Crystal	Symmetry	Case	Functional	DOS within ~0.4 eV of E_F [states/eV per atom]
Mo5Ge3	I4/mcm	As substituting for Ge (next to 2 Ge and 8 Mo), 16.7% As	LDA	0.672